First-principles data

| compound | system | functional | remark | result |
|---|---|---|---|---|
| gas-phase reaction SiMe3(NHSiMe3) + HF → SiMe2F(NHSiMe3) + CH4 | - | transition-state theory on PBE0-D3(BJ) | not checked against measurements; the barrier from the reactants' complex may be much higher | log10 k_eff (s⁻¹) per molecule at 100 Pa co-reactant pressure and 200 °C -11.3; log10 k_eff (s⁻¹) per molecule at 100 Pa co-reactant pressure and 300 °C -8.9; log10 k_eff (s⁻¹) per molecule at 100 Pa co-reactant pressure and 400 °C -7.3 |
| the gas-phase reaction ZrCl4 + NH3 → ZrCl3(NH2) + HCl | - | transition-state theory on CCSD(T)//PBE0-D3(BJ) | not checked against measurements; the saddle lies below the separated products; the barrier from the reactants' complex may be much higher | log10 k_eff (s⁻¹) per molecule at 100 Pa co-reactant pressure and 200 °C -4.9; log10 k_eff (s⁻¹) per molecule at 100 Pa co-reactant pressure and 300 °C -3.4; log10 k_eff (s⁻¹) per molecule at 100 Pa co-reactant pressure and 400 °C -2.4 |
| the gas-phase reaction TiCp2Me2 + SiH4 → TiCp2HMe + SiH3Me | - | transition-state theory on r2SCAN-D4//PBE0-D3(BJ) | not checked against measurements | log10 k_eff (s⁻¹) per molecule at 100 Pa co-reactant pressure and 200 °C -11.4; log10 k_eff (s⁻¹) per molecule at 100 Pa co-reactant pressure and 300 °C -9.2; log10 k_eff (s⁻¹) per molecule at 100 Pa co-reactant pressure and 400 °C -7.7 |
| gas-phase reaction Mo(NMe2)6 + NH3 → Mo(NH2)(NMe2)5 + HNMe2 | - | transition-state theory on r2SCAN-D4//PBE0-D3(BJ) | not checked against measurements; the barrier from the reactants' complex may be much higher | log10 k_eff (s⁻¹) per molecule at 100 Pa co-reactant pressure and 200 °C -26.0; log10 k_eff (s⁻¹) per molecule at 100 Pa co-reactant pressure and 300 °C -21.1; log10 k_eff (s⁻¹) per molecule at 100 Pa co-reactant pressure and 400 °C -17.7 |
| gas-phase reaction Ir(thd)(cod) + H2 → IrH(cod) + Hthd | cod: 1,5-cyclooctadiene, thd: 2,2,6,6-tetramethyl-3,5-heptanedionato | transition-state theory on ωB97M-V | not checked against measurements; the saddle lies below the separated products; oxidative addition wasn't searched | log10 k_eff (s⁻¹) per molecule at 100 Pa co-reactant pressure and 200 °C -9.7; log10 k_eff (s⁻¹) per molecule at 100 Pa co-reactant pressure and 300 °C -6.1; log10 k_eff (s⁻¹) per molecule at 100 Pa co-reactant pressure and 400 °C -4.6 |
| gas-phase reaction SiH2(NEt2)2 + H2O → SiH2(NEt2)(OH) + HNEt2 | - | transition-state theory on ωB97M(2)//PBE0-D3(BJ) | not checked against measurements; the barrier from the reactants' complex may be much higher | log10 k_eff (s⁻¹) per molecule at 100 Pa co-reactant pressure and 200 °C -6.0; log10 k_eff (s⁻¹) per molecule at 100 Pa co-reactant pressure and 300 °C -4.7; log10 k_eff (s⁻¹) per molecule at 100 Pa co-reactant pressure and 400 °C -3.7 |
| the gas-phase reaction NbCl5 + NH3 → NbCl4(NH2) + HCl | - | transition-state theory on ωB97M-V//PBE0-D3(BJ) | not checked against measurements; the barrier from the reactants' complex may be much higher | log10 k_eff (s⁻¹) per molecule at 100 Pa co-reactant pressure and 200 °C -0.8; log10 k_eff (s⁻¹) per molecule at 100 Pa co-reactant pressure and 300 °C -0.2; log10 k_eff (s⁻¹) per molecule at 100 Pa co-reactant pressure and 400 °C 0.3 |
| the gas-phase reaction RuCp(dmpd) + H2 → RuCpH + Hdmpd | dmpd: 2,4-dimethylpentadienyl | transition-state theory on ωB97M-V//PBE0-D3(BJ) | not checked against measurements; the saddle lies below the separated products; unsure, as CCSD(T) disagrees; oxidative addition wasn't searched | log10 k_eff (s⁻¹) per molecule at 100 Pa co-reactant pressure and 200 °C -17.4; log10 k_eff (s⁻¹) per molecule at 100 Pa co-reactant pressure and 300 °C -13.5; log10 k_eff (s⁻¹) per molecule at 100 Pa co-reactant pressure and 400 °C -10.9 |
| gas-phase reaction Ir(EtCp)(chd) + H2 → IrH(chd) + EtCpH | chd: 1,3-cyclohexadiene | transition-state theory on ωB97M-V//PBE0-D3(BJ) | not checked against measurements; the saddle lies below the separated products; oxidative addition wasn't searched | log10 k_eff (s⁻¹) per molecule at 100 Pa co-reactant pressure and 200 °C -17.2; log10 k_eff (s⁻¹) per molecule at 100 Pa co-reactant pressure and 300 °C -12.3; log10 k_eff (s⁻¹) per molecule at 100 Pa co-reactant pressure and 400 °C -8.9 |
| gas-phase reaction Co(MeCp)2 + H2 → Co(MeCp)H + MeCpH | - | transition-state theory on r2SCAN-D4//PBE0-D3(BJ) | not checked against measurements; the saddle lies below the separated products; a ground state's spin is unsure; the products need a change of spin; oxidative addition wasn't searched | log10 k_eff (s⁻¹) per molecule at 100 Pa co-reactant pressure and 200 °C -10.8; log10 k_eff (s⁻¹) per molecule at 100 Pa co-reactant pressure and 300 °C -7.6; log10 k_eff (s⁻¹) per molecule at 100 Pa co-reactant pressure and 400 °C -5.9 |
| gas-phase reaction VMe4 + H2O → VMe3(OH) + CH4 | - | transition-state theory on PBE0-D3(BJ) | not checked against measurements; the barrier from the reactants' complex may be much higher | log10 k_eff (s⁻¹) per molecule at 100 Pa co-reactant pressure and 200 °C -0.6; log10 k_eff (s⁻¹) per molecule at 100 Pa co-reactant pressure and 300 °C -0.1; log10 k_eff (s⁻¹) per molecule at 100 Pa co-reactant pressure and 400 °C 0.2 |
| gas-phase reaction In(OMe)3 + NH3 → In(NH2)(OMe)2 + MeOH | - | transition-state theory on PBE0-D3(BJ) | not checked against measurements; the saddle lies below the separated products; the reactants first form a complex; the barrier from the reactants' complex may be much higher; at the collision or kT/h limit | log10 k_eff (s⁻¹) per molecule at 100 Pa co-reactant pressure and 200 °C 7.0 |
| gas-phase reaction Al(hfac)3 + H2O → Al(OH)(hfac)2 + Hhfac | hfac: hexafluoroacetylacetonato | transition-state theory on ωB97M-V//PBE0-D3(BJ) | not checked against measurements; the saddle lies below the separated products; the barrier from the reactants' complex may be much higher | log10 k_eff (s⁻¹) per molecule at 100 Pa co-reactant pressure and 200 °C -6.9; log10 k_eff (s⁻¹) per molecule at 100 Pa co-reactant pressure and 300 °C -5.2; log10 k_eff (s⁻¹) per molecule at 100 Pa co-reactant pressure and 400 °C -4.0 |
| gas-phase reaction Sn(iPr)(NMe2)3 + HF → Sn(iPr)F(NMe2)2 + HNMe2 | - | transition-state theory on PBE0-D3(BJ) | not checked against measurements; the reactants first form a complex; the barrier from the reactants' complex may be much higher; at the collision or kT/h limit | log10 k_eff (s⁻¹) per molecule at 100 Pa co-reactant pressure and 400 °C 6.9 |
| gas-phase reaction Rh(iPr-amd)3 + H2 → RhH(iPr-amd)2 + HiPr-amd | iPr-amd: N,N'-diisopropylacetamidinato | transition-state theory on r2SCAN-D4//PBE0-D3(BJ) | not checked against measurements; oxidative addition wasn't searched | log10 k_eff (s⁻¹) per molecule at 100 Pa co-reactant pressure and 200 °C -9.6; log10 k_eff (s⁻¹) per molecule at 100 Pa co-reactant pressure and 300 °C -7.1; log10 k_eff (s⁻¹) per molecule at 100 Pa co-reactant pressure and 400 °C -5.4 |
| gas-phase reaction In(NMe2)3 + H2O → In(NMe2)2(OH) + HNMe2 | - | transition-state theory on ωB97M-V//PBE0-D3(BJ) | not checked against measurements; the saddle lies below the separated products; the reactants first form a complex; the barrier from the reactants' complex may be much higher | log10 k_eff (s⁻¹) per molecule at 100 Pa co-reactant pressure and 200 °C 6.8; log10 k_eff (s⁻¹) per molecule at 100 Pa co-reactant pressure and 300 °C 6.1; log10 k_eff (s⁻¹) per molecule at 100 Pa co-reactant pressure and 400 °C 5.5 |
| gas-phase reaction RuCp(allyl)(CO) + NH3 → Ru(allyl)(NH2)(CO) + CpH | - | transition-state theory on CCSD(T)//PBE0-D3(BJ) | not checked against measurements; the saddle lies below the separated products; the barrier from the reactants' complex may be much higher | log10 k_eff (s⁻¹) per molecule at 100 Pa co-reactant pressure and 200 °C -18.8; log10 k_eff (s⁻¹) per molecule at 100 Pa co-reactant pressure and 300 °C -15.1; log10 k_eff (s⁻¹) per molecule at 100 Pa co-reactant pressure and 400 °C -12.4 |
| gas-phase reaction RhCp(chd) + H2 → RhH(chd) + CpH | chd: 1,3-cyclohexadiene | transition-state theory on ωB97M(2)//PBE0-D3(BJ) | not checked against measurements; the saddle lies below the separated products; oxidative addition wasn't searched | log10 k_eff (s⁻¹) per molecule at 100 Pa co-reactant pressure and 200 °C -19.4; log10 k_eff (s⁻¹) per molecule at 100 Pa co-reactant pressure and 300 °C -14.3; log10 k_eff (s⁻¹) per molecule at 100 Pa co-reactant pressure and 400 °C -10.7 |
| gas-phase reaction W(NEt2)6 + NH3 → W(NH2)(NEt2)5 + HNEt2 | - | transition-state theory on ωB97M-V//PBE0-D3(BJ) | not checked against measurements; the barrier from the reactants' complex may be much higher | log10 k_eff (s⁻¹) per molecule at 100 Pa co-reactant pressure and 200 °C -29.8; log10 k_eff (s⁻¹) per molecule at 100 Pa co-reactant pressure and 300 °C -24.3; log10 k_eff (s⁻¹) per molecule at 100 Pa co-reactant pressure and 400 °C -20.4 |
| gas-phase reaction Nb(NtBu)(NEt2)3 + HF → Nb(NtBu)F(NEt2)2 + HNEt2 | - | transition-state theory on ωB97M-V//PBE0-D3(BJ) | not checked against measurements; the reactants first form a complex; the barrier from the reactants' complex may be much higher | log10 k_eff (s⁻¹) per molecule at 100 Pa co-reactant pressure and 200 °C 6.1; log10 k_eff (s⁻¹) per molecule at 100 Pa co-reactant pressure and 300 °C 5.4; log10 k_eff (s⁻¹) per molecule at 100 Pa co-reactant pressure and 400 °C 4.9 |
| gas-phase reaction Sb(NEt2)3 + H2O → Sb(NEt2)2(OH) + HNEt2 | - | transition-state theory on ωB97M-V//PBE0-D3(BJ) | not checked against measurements; the barrier from the reactants' complex may be much higher | log10 k_eff (s⁻¹) per molecule at 100 Pa co-reactant pressure and 200 °C -0.8; log10 k_eff (s⁻¹) per molecule at 100 Pa co-reactant pressure and 300 °C -0.3; log10 k_eff (s⁻¹) per molecule at 100 Pa co-reactant pressure and 400 °C 0.1 |
| gas-phase reaction Ga(OEt)3 + H2O → Ga(OH)(OEt)2 + EtOH | - | transition-state theory on PBE0-D3(BJ) | not checked against measurements; the saddle lies below the separated products; the reactants first form a complex; the barrier from the reactants' complex may be much higher | log10 k_eff (s⁻¹) per molecule at 100 Pa co-reactant pressure and 200 °C 6.5; log10 k_eff (s⁻¹) per molecule at 100 Pa co-reactant pressure and 300 °C 5.8; log10 k_eff (s⁻¹) per molecule at 100 Pa co-reactant pressure and 400 °C 5.3 |
| gas-phase reaction TiCp(OMe)3 + H2O → TiCp(OH)(OMe)2 + MeOH | - | transition-state theory on ωB97M(2)//PBE0-D3(BJ) | not checked against measurements; the barrier from the reactants' complex may be much higher | log10 k_eff (s⁻¹) per molecule at 100 Pa co-reactant pressure and 200 °C -2.0; log10 k_eff (s⁻¹) per molecule at 100 Pa co-reactant pressure and 300 °C -1.3; log10 k_eff (s⁻¹) per molecule at 100 Pa co-reactant pressure and 400 °C -0.8 |
| the gas-phase reaction Sc(OMe)3 + NH3 → Sc(NH2)(OMe)2 + MeOH | - | transition-state theory on ωB97M-V//PBE0-D3(BJ) | not checked against measurements; the saddle lies below the separated products; the reactants first form a complex; the barrier from the reactants' complex may be much higher | log10 k_eff (s⁻¹) per molecule at 100 Pa co-reactant pressure and 200 °C -0.2; log10 k_eff (s⁻¹) per molecule at 100 Pa co-reactant pressure and 300 °C 1.3; log10 k_eff (s⁻¹) per molecule at 100 Pa co-reactant pressure and 400 °C 2.3 |